compound, symmetry, system, theory, result
tetragonal Ag2ScGaS4, #121, -, PBEsol, εs 10.0
monoclinic HfZrMo4O16, #5, -, B3PW91, theoretical band gap Eg 4.64 eV
orthorhombic CrV2CN2, #69, "+1% biaxial strain in the (001) plane, other dimensions held", PBEsol+DMFT, theoretical band gap Eg 0.00 eV
monoclinic VP4, #15, -, PBEsol, electronic DOS in a window of about ±0.2 eV centered on the Fermi energy 0.447 states/eV per atom
orthorhombic In2O2ClBr, #25, on the lattice of Tl2O2ClBr, HSE06+D3, electron effective mass 0.33 m_e
trigonal RhCu3Al6, #156, -, AM05, formation energy -0.38 eV/atom
orthorhombic Mn4Co2PdNi, #38, -, PBEsol, formation energy 0.07 eV/atom
tetragonal Sr2CaNAs, #123, -, PET-OMat-S (machine-learned potential), shear modulus (VRH average) 41.04 GPa; Hill-averaged Young's modulus 97.51 GPa; second-order elastic constant C11 113.3 GPa; second-order elastic constant C12 12.73 GPa; second-order elastic constant C13 25.32 GPa; second-order elastic constant C33 116.3 GPa
tetragonal Y4AlAs5, #87, -, PET-OMAD-S (machine-learned potential), second-order elastic constant C44 28.86 GPa; Poisson's ratio from the Hill-averaged bulk and shear moduli 0.272; vL (polycrystal) 4.910 km/s; aggregate shear-wave velocity VS 2.748 km/s; Debye temperature derived from elastic moduli 320.8 K
monoclinic Ag2GaBiGeO6, #5, -, r2SCAN, volume per atom 14.6 A^3/atom
NaLiRaSnS4, I-4, -, M06-2X, theoretical band gap Eg 5.89 eV
VMo2, P-3m1, -, RPA@r2SCAN, formation energy -0.14 eV/atom